First-principles data

When AuPdO2 (R-3m, rhombohedral) is calculated with PBEsol, the basal-plane ρλ is 9.762 10⁻¹⁶ Ω m² and the c-axis resistivity–mean free path product is 17.92 10⁻¹⁶ Ω m².
We ran r2SCAN on Ti2Mo (I4/mmm) and found that its basal-plane ρλ is 5.647 10⁻¹⁶ Ω m² and its c-axis resistivity–mean free path product is 9.697 10⁻¹⁶ Ω m².
When PdV (P4/mmm, tetragonal) is calculated with optB86b-vdW, the basal-plane ρλ is 6.935 10⁻¹⁶ Ω m² and the c-axis resistivity–mean free path product is 7.450 10⁻¹⁶ Ω m².
We ran WC on NiTa (P4/mmm, tetragonal) and found that its basal-plane ρλ is 5.546 10⁻¹⁶ Ω m² and its c-axis resistivity–mean free path product is 6.434 10⁻¹⁶ Ω m².